Calculated properties

zinc-blende Si₀.₅Ge₀.₅, V_{Ge}, chemically ordered alloy, total spin moment of 1 μ_B in the -1 charge state and 2 μ_B in the -2 charge state by DD-r2SCAN (remark: the same atoms are lower as another defect; the spin is unsure) → transition level above valence band (-1/-2) 0.78 eV, transition level below conduction band (-1/-2) 0.32 eV
the reaction SiFI3* → SiI3* + F* on Si-terminated NbSi2(10-12) by harmonic transition-state theory on r2SCAN+rVV10//rev-vdW-DF2 (remark: the same calculation in rev-vdW-DF2 missed its lab check on barriers; the path may rise further; only an estimate, as no saddle converged) → log10 of the forward rate constant in s⁻¹ (200 °C) 8.5, log10 of the forward rate constant in s⁻¹ (300 °C) 9.2, log10 of the forward rate constant in s⁻¹ (400 °C) 9.7, log10 of the backward rate constant in s⁻¹ (300 °C, per site at unit coverages) 1.2, log10 of the reaction probability per collision from the gas (300 °C) -2.1
IrAl(110) surface reaction AlH(N(CH₃)₃) → Al(N(CH₃)₃) + H (Al/Ir termination, all species adsorbed) by rev-vdW-DF2 → Al-H distance in the transition state (breaking bond) 2.85 Å, magnitude of the transition state's imaginary frequency (rigid slab) 385 cm-1, net Bader charge on the adsorbate in the transition state 1.57 e, zero-point correction to the forward barrier -0.05 eV
F at the Rh(111)/TiN(111) coincidence interface with N-terminated TiN, interfacial solute density of one atom per 1.00 nm², 16:13 surface cells in coincidence at 13.9°, TiN side strained by -0.4% and -0.4% by r²SCAN (remark: not checked against measurements; an idealized interface, with no sites tried inside the TiN; a lower, rearranged form isn't counted) → segregation energy from a substitutional site in bulk Rh (negative if bound) (most stable site) -1.72 eV
amorphous In-Ga-O with In:Ga = 3:1, In atom (bonded to 6 O; 2.89 Å from the defect) at an O vacancy holding two H (charge +2; as one H on metal and a hydroxyl; the missing O was bonded to 1 In and 2 Ga; nearest metals In at 1.8 Å, Ga at 1.8 Å, Ga at 2.7 Å, Ga at 2.9 Å and Ga at 3.5 Å) by LAK on r2SCAN geometries (remark: such values missed their lab check, which had only other elements; a learned potential made the glass) → quadrupole coupling C_Q of ¹¹⁵In -114 MHz
second intermediate species in Si–N bond rupture via H₃PO₄ attack on Si(NHSiH₃)₃-NH₂ (a molecular model of silicon nitride) in water, 3 further explicit waters, etchant at 1 mol/L, associative path; at this point: adduct by B3LYP-D4/C-PCM → Si-N distance (bond to the leaving group) 2.038 Å, Si-O distance (new bond) 1.750 Å, angle between the new bond and the bond to the leaving group 177 degrees
gas-phase reaction TiF3 → TiF2 + F by a collision-limit estimate on PBE0-D3(BJ) (remark: not checked against measurements) → log10 of an upper bound on the high-pressure rate constant in s⁻¹ (200 °C) -49.2, log10 of an upper bound on the high-pressure rate constant in s⁻¹ (300 °C) -37.7, log10 of an upper bound on the high-pressure rate constant in s⁻¹ (400 °C) -29.5
wurtzite GaN in P6₃mc, Hᵢ–V_{N}, charge 0, atom: Ga with 3 N at 1.97 to 2.06 Å and 1 Ga at 2.70 Å, 1.8 Å from the defect by r2SCAN ΔSCF (remark: such values missed their lab check, which had only other elements) → core-level Ga 2p binding-energy shift (relative to the perfect crystal) -0.38 eV, initial-state part of the Ga 2p shift (relative to the perfect crystal) 0.00 eV, final-state (screening) part of the Ga 2p shift (relative to the perfect crystal) -0.38 eV